With PBEsol on HSE06 geometries, we obtain for a defect pair of a Cd substitutional on Ga and a Zn substitutional on Ga in hexagonal GaN (charge 0, spin 1, about C1 symmetry, nucleus: Ga with 4 N at 1.93 to 1.95 Å, 1.93 Å from the atom with the most spin, mean of 2 alike) (remark: the isotropic part lacks core polarization) a gallium-69 contact hyperfine constant of -32.6 MHz and a Ga-69 dipolar hyperfine constant A_dip (A∥ = A_iso + 2A_dip) of -0.70 MHz.